DFT results

r2SCAN+rVV10 with HSE06 band edges run on HgI2(001) grown on BiNbO4(100) finished: valence band offset of the film with respect to the substrate = 1.23 eV, conduction band offset of the film with respect to the substrate = -1.14 eV
r2SCAN+rVV10 with HSE06 band edges run on KPrO2(0001) grown on Bi2Te3(0001) (remark: 4f levels left out) finished: valence band offset of the film with respect to the substrate = 0.153 eV, conduction band offset of the film with respect to the substrate = 4.92 eV
r2SCAN+rVV10 with HSE06 band edges run on FeP2(101) grown on InP(110), lattice match 2 finished: valence band offset of the film with respect to the substrate = -0.0731 eV, conduction band offset of the film with respect to the substrate = 0.159 eV
r2SCAN+rVV10 with HSE06 band edges run on hexagonal MoTe2(0001) grown on AlF3(0001) finished: valence band offset of the film with respect to the substrate = 9.12 eV, conduction band offset of the film with respect to the substrate = -0.418 eV
r2SCAN+rVV10 with HSE06 band edges run on Ba3GeO(010) grown on monoclinic BiVO4(010) finished: valence band offset of the film with respect to the substrate = 2.87 eV, conduction band offset of the film with respect to the substrate = 0.311 eV
r2SCAN+rVV10 with HSE06 band edges run on ZnSe(110) grown on Na2Se(110) finished: valence band offset of the film with respect to the substrate = 0.651 eV, conduction band offset of the film with respect to the substrate = 0.0450 eV
r2SCAN+rVV10 with HSE06 band edges run on SnSe(100) [Pnma] grown on SnO2(100), lattice match 2 finished: valence band offset of the film with respect to the substrate = 3.38 eV, conduction band offset of the film with respect to the substrate = 1.51 eV
r2SCAN+rVV10 with HSE06 band edges run on LiO(11-20) grown on TiO2(100) [P4_2/mnm], lattice match 3 finished: valence band offset of the film with respect to the substrate = -0.155 eV, conduction band offset of the film with respect to the substrate = 0.833 eV